Q: What does r2SCAN+rVV10 give for the band of the antisymmetric N-H stretch of weakly hydrogen-bonded NH2 bonded to Si (2 modes per cell) at the reacting site after the step N-MoF5* + NH3 → N-MoF4(NH2)* + HF (earlier: MoF6 binds at N-H and loses F as HF; one surface proton had also moved) on (0001) face of beta-Si3N4 carrying 6.0 NH2 sites and 6.0 NH sites per nm² (1.5 nm² cell) (remark: not checked against measurements; the product may have lower forms)?
A: The surface-normal component of the infrared intensity per cell is 8.7 km/mol.

Q: What does r2SCAN+rVV10 give for the band of the antisymmetric N-C stretch of CH3 bonded to N (mixed with the bend of CH bonded to two C and Hf; rock of CH3 bonded to N; the 3rd highest in wavenumber of 3 such; one mode per cell) at the reacting site after the step HfCp(NMe2)3 → Hf(C5H5)(NMe2)2* + NMe2* on bare Si(100), with buckled dimers (p(2×2)) (1.2 nm² cell) (remark: not checked against measurements; the product may have lower forms)?
A: The surface-normal component of the infrared intensity per cell is 1.7 km/mol.

Q: What does rev-vdW-DF2 give for the band of the umbrella of CH3 bonded to Si (3 modes per cell) at the reacting site before the step O-SiMe3* + MoO2Cl2 → O-MoO2Cl* + SiMe3Cl (earlier: SiMe3(NMe2) binds at O-H and loses NMe2 as HNMe2) on hydroxylated α-cristobalite SiO2(101) (single silanols, 4.9 OH/nm²) (1.6 nm² cell) (remark: not checked against measurements)?
A: The surface-normal component of the infrared intensity per cell is 17 km/mol.

Q: What does PBEsol give for the band of the symmetric C-H stretch of CH3 bonded to Si (the lower in wavenumber of 2 such; one mode per cell) at the reacting site after the step O-H* + O-SiMe2(NMe2)* → (O)2SiMe2* + HNMe2 (earlier: SiMe2(NMe2)2 binds at O-H and loses NMe2 as HNMe2) on amorphous InGaZnO4 with 6.9 OH per nm² (1.2 nm² cell) (remark: not checked against measurements; one small patch, and a learned potential made the glass; the product may have lower forms)?
A: The surface-normal component of the infrared intensity per cell is 1.0 km/mol.